Computed values

MgRuGa(110) slab [I4mm, tetragonal], slab thickness = 6.7 Å / MS1 / work function 4.15 eV
SnGe4 [Cm], Al substituting for Sn (site 1 of 2), 1 in 6 / HSE06 hybrid DFT / substitution energy 0.14 eV
Al₃PAsSb(110) slab [C222₁, orthorhombic], slab thickness = 11.0 Å / HSE06 hybrid DFT / calculated band gap 0.59 eV
PdGeBi [C2/m] / DFT-LDA / density of states within about 0.2 eV of the Fermi level 0.364 states/eV per atom
Ti₄AuIn₃(110) slab [P4/mmm, tetragonal], slab thickness = 10.4 Å / HSE06 hybrid DFT / density of states within about 0.2 eV of the Fermi level 0.718 states/eV per atom
ScCo2ZnGe2 [P-3m1] / HSE06 hybrid DFT / calculated band gap 0.00 eV
LiZnCl₃, atomically thin sheet / DFT-LDA / ionization energy 7.99 eV
Ge₁₃Si [R3, rhombohedral] / AM05 (remark: doubtful: it includes the strain energy of another functional's geometry) / energy of formation 0.00 eV/atom
InGa2Sn [P4/nmm], (100) surface, 7.4 Å film / HSE06 hybrid DFT / calculated band gap 0.00 eV
Zr₂CoNiSb₂ [I4̄2d, tetragonal] / MACE-MPA-0 (machine-learned potential) / energy of formation -0.75 eV/atom
CrRu5 [P-62m] / r2SCAN meta-GGA / energy of formation 0.07 eV/atom
ScAsTe [P4/nmm, tetragonal], point defect Si_As, substitution level 1/8 / DFT (PBEsol) / density of states within about 0.4 eV of the Fermi level 0.327 states/eV per atom
LaPdSi [P6₃/mmc, hexagonal], point defect Al_Si, substitution level 1/8 / DFT (PBEsol) / substitution energy 0.80 eV
ordered MnAl₀.₅Ga₂.₅ [C222, orthorhombic] / r2SCAN meta-GGA / density of states within about 0.4 eV of the Fermi level 0.405 states/eV per atom / spin polarisation near the Fermi level -8.45 % / shear modulus (Hill average) 33.71 GPa / Young's modulus (Hill average) 87.31 GPa / largest spin moment on one atom 3.580 μB / energy of mixing from MnAl3 and MnGa3 in the I4/mmm structure -2.226 meV/atom
RbAuTe(112̄0) slab [P6₃/mmc, hexagonal], slab thickness = 4.7 Å / HSE06 hybrid DFT / electron affinity 1.90 eV
ordered Hf₀.₃₇₅Zr₀.₃₇₅Ti₀.₂₅N [Cm, monoclinic] / r2SCAN meta-GGA / density of states within about 0.4 eV of the Fermi level 0.359 states/eV per atom
AgInSn₃(001) slab [C2/m, monoclinic], slab thickness = 11.6 Å / DFT-LDA / work function 4.32 eV
Sr4MgZn3 [Pmm2], Y substituting for Sr (next to 2 Mg and 5 Zn), 1 in 16 / WC (remark: doubtful: it includes the strain energy of another functional's geometry) / substitution energy 0.03 eV
MgHf₂O₅(001) slab [Cmcm, orthorhombic], slab thickness = 15.5 Å / HSE06@PBE / ionization energy 6.66 eV
In2GaAlSb4 [P-4m2], Zn substituting for Ga, 1 in 4 / DFT (PBEsol) / substitution energy 0.45 eV
SrInGaS₄ [I222, orthorhombic] / DFT-LDA (remark: doubtful: it includes the strain energy of another functional's geometry) / energy of mixing from SrIn2S4 and SrGa2S4 in the I422 structure 5.078 meV/atom
NiPtSi2 [Pmn21] / PET-OMat-S (machine-learned potential) / shear modulus (Hill average) 63.98 GPa / Young's modulus (Hill average) 170.5 GPa / energy of mixing from NiSi and PtSi in the Pnma structure 17.93 meV/atom / Poisson's ratio (Hill average) 0.332 / longitudinal speed of sound in a polycrystal 5.231 km/s / transverse speed of sound in a polycrystal 2.622 km/s
LiRuO₃ [R3̄c, rhombohedral], point defect Mg_Li, substitution level 1/8 / DFT-LDA (remark: doubtful: a missing or small moment may come from starting with too little spin, or none) / density of states within about 0.4 eV of the Fermi level 0.619 states/eV per atom
BaAuGe [P2₁3, cubic] / BLYP / density of states within about 0.4 eV of the Fermi level 0.475 states/eV per atom